| formula | space group | functional | result |
|---|---|---|---|
| cubic BaSe | Pm-3m | r²SCAN+rVV10 | shortest Ba–Se bond length 3.42 angstrom |
| monoclinic CdSbS2Br | C2/m | DFT-r2SCAN | shortest Sb–S bond length 2.48 angstrom; shortest Cd–S bond length 2.62 angstrom; shortest Cd–Br bond length 2.75 angstrom |
| chalcopyrite BeSiP2 | - | DFT-r2SCAN | shortest Be–P bond length 2.17 angstrom; shortest Si–P bond length 2.25 angstrom |
| hexagonal AgAuIn2O4 | P-6m2 | DFT-r2SCAN | shortest Au–O bond length 2.05 angstrom; shortest Ag–O bond length 2.08 angstrom; shortest In–O bond length 2.18 angstrom |
| davemaoite (CaSiO3) | Pm-3m | DFT-r2SCAN | shortest Si–O bond length 1.79 angstrom; shortest Ca–O bond length 2.52 angstrom |
| tetragonal Li2PdF6 | P42/mnm | DFT-r2SCAN | shortest Pd–F bond length 1.92 angstrom; shortest Li–F bond length 2.00 angstrom |
| Zr11VO24 | P1 | r²SCAN+U | shortest V–O bond length 1.74 angstrom; shortest Zr–O bond length 2.02 angstrom |
| rhombohedral Ba3Rh2RuO9 | R3m | DFT-r2SCAN | shortest Ru–O bond length 1.94 angstrom; shortest Rh–O bond length 2.00 angstrom; shortest Ba–O bond length 2.86 angstrom |